Compound & System & Functional & Remark & Fermi level above the amorphous InGaZnO4 VBM at which charge states +5 and +4 have equal formation energy [eV] \\
\hline
C on O's site with added H near the interface of amorphous SiO2 on amorphous InGaZnO4 (model 2) & 1.7 Å into the amorphous SiO2 from interface 1 & DFT-r2SCAN & one site in one model; the passivant doesn't stay bonded at the defect; a nearby site is lower; a lower state of another sort isn't counted; includes a wider rearrangement of the stack; an unsure charge correction; the same calculation in HSE06 missed its lab check & 0.57 \\